DFT results

Task: estimate the DFT (r2SCAN) result for Pd3Sb in Cmcm.
Answer: formation enthalpy -0.4 eV/atom

Q: What does DFT (PBE) give for IrO4PSn3 in R3?
A: The formation enthalpy is -1.4 eV/atom.

Q: What does r2SCAN+D4 give for BrF6NO2 in P2/m?
A: The formation enthalpy is -0.8 eV/atom.

Task: estimate the hybrid DFT (HSE06) result for AuCl5Cs2Pd in P4/mmm.
Answer: formation enthalpy -1.2 eV/atom

Task: estimate the r2SCAN+rVV10 result for Cu2GeMgSe4 in Pc.
Answer: formation enthalpy -0.6 eV/atom

Q: What does DFT (r2SCAN) give for HfTi4N5 in R-3m?
A: The formation enthalpy is -1.9 eV/atom.

Task: estimate the vdW-DF-cx result for Cl6Pb2Sr in P-62m.
Answer: formation enthalpy -1.8 eV/atom

Task: estimate the r2SCAN+rVV10 result for tetragonal SeTl.
Answer: formation enthalpy -0.4 eV/atom
When it is measured, the formation enthalpy is -61.1 kJ/mol (tetragonal, 298 K).

Task: estimate the DFT (r2SCAN) result for La3N6Nb2 in I4/mmm.
Answer: formation enthalpy -1.6 eV/atom

Task: estimate the DFT (r2SCAN) result for NaBa2WO5(OH) in Cm.
Answer: formation enthalpy -2.6 eV/atom

Task: estimate the optB86b-vdW result for Cl2NbS2 in C2/m.
Answer: formation enthalpy -1.2 eV/atom

Q: What does DFT (r2SCAN) give for H4PtSr2 in I4/mmm?
A: The formation enthalpy is -0.7 eV/atom.

Q: What does DFT (r2SCAN) give for AlB2Cr2 MAB phase?
A: The formation enthalpy is -0.4 eV/atom.

Q: What does r2SCAN+rVV10 give for vacancy-ordered double perovskite Rb2SnBr6 in Fm-3m?
A: The formation enthalpy is -1.4 eV/atom.

Q: What does r2SCAN+rVV10 give for CsMgSb in P-6m2?
A: The formation enthalpy is -0.6 eV/atom.

Q: What does HSE06+D3 give for Cl2In2S4Zr in P-3m1?
A: The formation enthalpy is -1.2 eV/atom.